We ran r2SCAN on GdFeSi in #129 and found that its principal EFG component V<sub>zz</sub> at the Si site is 0.07 ×10²¹ V/m² and its electric field gradient asymmetry η at the silicon nucleus is 0.00.
We ran r2SCAN on CrRh6Al in P4/mmm and found that its DOS at E<sub>F</sub> is 0.81 per eV per atom.
When MgCu<sub>4</sub>Si<sub>2</sub> in #166 is calculated with r2SCAN, the volume per atom is 14 Å³/atom.
When FrMgCoF<sub>6</sub> in #74 is calculated with r2SCAN+U, the net magnetization is 0.0 μB per atom.
When ZrFe<sub>5</sub>Si<sub>3</sub> in #123 is calculated with r2SCAN, the free-carrier plasma frequency is 2.95 eV, the root-mean-square Fermi velocity is 3.28 ×10⁵ m/s, the ρ·λ is 19.9 ×10⁻¹⁶ Ω m², the minimum plasma frequency is 2.30 eV, the maximum plasma frequency is 3.22 eV and the ρ × λ (best axis) is 16.8 ×10⁻¹⁶ Ω m².
We ran r2SCAN on TiFeGe in #139 and found that its average interband dielectric loss factor ε″ over the 800–2500 nm band is 33.
We ran r2SCAN+U+rVV10 on CrI<sub>2</sub>Br in #12 and found that its E_above_hull is 9 meV per atom, its theoretical density is 4.94 g cm⁻³ and its formation energy per atom including spin-orbit coupling is -0.691 eV atom⁻¹.
We ran r2SCAN on Zr2MnZn in P4/mmm and found that its magnitude of e²qQ/h at the Mn site is 14.5 MHz, its highest-frequency Mn NQR line is 4.35 MHz, its principal EFG component V<sub>zz</sub> at the Zn site is -0.04 ×10²¹ V/m², its electric field gradient asymmetry η at the zinc nucleus is 0.00, its magnitude of e²qQ/h at the Zn site is 0.129 MHz and its highest-frequency Zn NQR line is 0.039 MHz.